Formula & Case & Theory & Result \\
\hline
gaseous Ag(nacnac) & nacnac: N,N'-dimethyl-2,4-pentanediiminato & PBE0-D3(BJ) & Ag-N distance (centre to ligand) 2.121 Å; intrinsic atomic orbital charge on the central Ag 0.65 e; Bader charge on the central Ag 0.54 e \\
gaseous [Ag(Me-amd)]2 & Me-amd: N,N'-dimethylacetamidinato & PBE0-D3(BJ) & Ag-N distance (centre to ligand) 2.092 Å; intrinsic atomic orbital charge on the central Ag 0.51 e; Bader charge on the central Ag 0.47 e; distance between the two central atoms 2.671 Å \\
gaseous [Ag(NEtMe)]2 & - & PBE0-D3(BJ) & Ag-N distance (centre to ligand) 2.254 Å; intrinsic atomic orbital charge on the central Ag 0.54 e; Bader charge on the central Ag 0.46 e; distance between the two central atoms 2.698 Å \\